Computed values

Formula  System  Method  Remark  Result
(2×1)-reconstructed Si(100) surface with each dimer atom capped by one F  Cl atom (bonded to Al; Cl-Al 2.12 Å; one of 2 alike) of intact adsorbed AlCl3, coverage = 0.85/nm2  r2SCAN on r2SCAN+rVV10 geometries  at best metastable, as a reacted form is lower  net Bader charge of the chlorine atom in the ground state -0.78 e; Bader charge of Cl with the core hole (hole charge included) 0.00 e; core-hole-induced increase in the adsorbate's Bader electron count (overestimates CT) 0.13
clean Rh(111)  Cl atom (bonded to P; one of 2 alike) of intact adsorbed PCl3, coverage = 1.01/nm2  r2SCAN on r2SCAN+rVV10 geometries  at best metastable, as a reacted form is lower  net Bader charge of the chlorine atom in the ground state -0.53 e; Bader charge of Cl with the core hole (hole charge included) 0.02 e; core-hole-induced increase in the adsorbate's Bader electron count (overestimates CT) 0.75
clean Ta(110)  Cl atom (bonded to 3 Ta of the surface; one of 2 alike) of the adsorbed product of the step SiH2Cl* → SiH2* + Cl* (earlier: SiH2Cl2 dissociates at its bond to Cl), coverage = 0.81/nm2  r2SCAN on r2SCAN+rVV10 geometries  the product may have lower forms  net Bader charge of the chlorine atom in the ground state -0.72 e; Bader charge of Cl with the core hole (hole charge included) -0.17 e; core-hole-induced increase in the adsorbate's Bader electron count (overestimates CT) 0.48
H:Si0.5Ge0.5(100)-(2×1) with both atoms of every dimer singly H-terminated  Cl atom (in Cl5Si2; bonded to Si; one of 5 alike) of the adsorbed product of the step Si-H* + Si2Cl6 → Si-Si(SiCl3)Cl2* + HCl (SiCl3 = trichlorosilyl), coverage = 0.82/nm2  r2SCAN on r2SCAN+rVV10 geometries  one random arrangement of the alloy; the product may have lower forms  net Bader charge of the chlorine atom in the ground state -0.73 e; Bader charge of Cl with the core hole (hole charge included) 0.02 e; core-hole-induced increase in the adsorbate's Bader electron count (overestimates CT) 0.29; range (max − min) of Cl 2p3/2 shifts over like atoms in the initial-state approximation 0.12 eV
clean Cu(100)  Cl atom (in Cl3Si; bonded to Si, and to Cu of the surface; one of 2 alike) of reacted SiCl4 (split into Cl3Si (on Cu) and Cl (on Cu)), coverage = 0.99/nm2  r2SCAN on r2SCAN+rVV10 geometries  other products may be lower  net Bader charge of the chlorine atom in the ground state -0.72 e; Bader charge of Cl with the core hole (hole charge included) -0.08 e; core-hole-induced increase in the adsorbate's Bader electron count (overestimates CT) 0.60